intermetallic AgCu$_3$ (P4/mmm), (110) slab, 3.8 Å thick film by r²SCAN → work function φ 4.58 eV
matlockite-type BaFI (P4/nmm), (100) slab, 13.8 Å thick film by LAK → E$_{vac}$ − E$_{VBM}$ 5.42 eV